Computed values

When the aqueous reaction SiF3(N(SiH3)2) + NH2OH → SiF3(ONH2) + SiH3(NHSiH3) (undissociated molecules at 1 mol/L in pure water, no explicit solvent) is calculated with PBE0-D3(BJ)/SMD//B3LYP-D4 (remark: checked against only a few measurements), the Gibbs free energy of reaction at 25 °C is -16.4 kJ mol⁻¹.

When the aqueous reaction HOOCCOOH + Zn(OH)(OSn(OH)3)(H2O)2 → Sn(OH)3(OC(O)(C(O)(OH))) + Zn(OH)2(H2O)2 (undissociated molecules at 1 mol/L in pure water, no explicit solvent) is calculated with r2SCAN-D4/SMD//B3LYP-D4 (remark: checked against only a few measurements), the Gibbs free energy of reaction at 25 °C is -0.9 kJ mol⁻¹.

When the reaction H₂O₂ + SiH₂(OH)(SnH₃) → H₂O + SiH₂(OH)(OSnH₃) in aqueous solution (undissociated molecules at 1 mol/L in pure water, no explicit solvent) is calculated with PBE0-D3(BJ)/SMD//B3LYP-D4 (remark: checked against only a few measurements), the Gibbs free energy of reaction at 25 °C is -435.7 kJ mol⁻¹.

We ran DLPNO-CCSD(T)/CBS//B3LYP-D4 plus ωB97M-V/SMD solvation on the reaction H₂O₂ + SiH₂(OH)(GeH₃) → H₂O + SiH₂(OH)(OGeH₃) in aqueous solution (undissociated molecules at 1 mol/L in pure water, no explicit solvent) (remark: checked against only a few measurements) and found that its Gibbs free energy of reaction at 25 °C is -468.3 kJ mol⁻¹.

When the aqueous reaction H3PO4 + [Si(OH)3(OGa(OH)3)]⁻ → [P(O)(OH)2(OGa(OH)3)]⁻ + Si(OH)4 (undissociated molecules at 1 mol/L in pure water, no explicit solvent) is calculated with LC-ωPBE-D3(BJ)/SMD//B3LYP-D4 (remark: checked against only a few measurements), the Gibbs free energy of reaction at 25 °C is -36.8 kJ mol⁻¹.

When the reaction HF + SiH₂(OH)(SnH₃) → SiH₂F(OH) + SnH₄ in aqueous solution (undissociated molecules at 1 mol/L in pure water, no explicit solvent) is calculated with ωB97M-V/C-PCM//B3LYP-D4 (remark: checked against only a few measurements), the Gibbs free energy of reaction at 25 °C is -132.2 kJ mol⁻¹.

When the reaction CH₃C(O)OOH + Si(OH)(GeH₃)(SiH₃)₂ → CH₃COOH + Si(OH)(SiH₃)₂(OGeH₃) in aqueous solution (undissociated molecules at 1 mol/L in pure water, no explicit solvent) is calculated with ωB97M-V/C-PCM//B3LYP-D4 (remark: checked against only a few measurements), the Gibbs free energy of reaction at 25 °C is -442.9 kJ mol⁻¹.

When the aqueous reaction CH3C(O)OOH + Ge(SiH3)3(OSiH3) → CH3COOH + Ge(SiH3)2(OSiH3)2 (undissociated molecules at 1 mol/L in pure water, no explicit solvent) is calculated with r2SCAN-D4/SMD//B3LYP-D4 (remark: checked against only a few measurements), the Gibbs free energy of reaction at 25 °C is -422.7 kJ mol⁻¹.

When the aqueous reaction H2O + In(OH)2(OIn(OH)2(H2O))(H2O) → In(OH)3(H2O) + In(OH)3(H2O) (undissociated molecules at 1 mol/L in pure water, no explicit solvent) is calculated with ωB97M-V/SMD//B3LYP-D4 (remark: checked against only a few measurements), the Gibbs free energy of reaction at 25 °C is 30.0 kJ mol⁻¹ and the electronic reaction energy ΔE is 70.7 kJ mol⁻¹.

We ran DLPNO-CCSD(T)/CBS//B3LYP-D4 plus ωB97M-V/SMD solvation on the formation of Si(OH)₃(OS(O)₂(OH)) and SiH₃(NH₂) from H₂SO₄ and Si(OH)₃(NHSiH₃) in water (undissociated molecules at 1 mol/L in pure water, no explicit solvent) (remark: checked against only a few measurements) and found that its Gibbs free energy of reaction at 25 °C is -23.3 kJ mol⁻¹.

We ran ωB97M-V/C-PCM//B3LYP-D4 on the reaction H₂O₂ + GeH₃(GeH₃) → H₂O + GeH₃(OGeH₃) in aqueous solution (undissociated molecules at 1 mol/L in pure water, no explicit solvent) (remark: checked against only a few measurements) and found that its Gibbs free energy of reaction at 25 °C is -341.0 kJ mol⁻¹.

When the aqueous reaction CH3C(O)OOH + GeHF3 → CH3COOH + GeF3(OH) (undissociated molecules at 1 mol/L in pure water, no explicit solvent) is calculated with DLPNO-CCSD(T)/CBS//B3LYP-D4 plus ωB97M-V/SMD solvation (remark: checked against only a few measurements), the Gibbs free energy of reaction at 25 °C is -362.5 kJ mol⁻¹.